DFT results

Task: estimate the r²SCAN result for mode I cleavage on (11-20) in TaN (P-62m) (ε-phase structure) (remark: this method missed its lab check; may depend on the slab's thickness; r2SCAN probably overstates the clean faces' magnetism; the clean faces are a reconstruction, which may need heat to form; leaves out plastic flow and lattice trapping).
Answer: minimum Griffith mode-I fracture toughness over crack-front directions 1.54 MPa m^0.5 and ideally brittle (Griffith) mode I toughness, maximised over crack front orientation 1.62 MPa m^0.5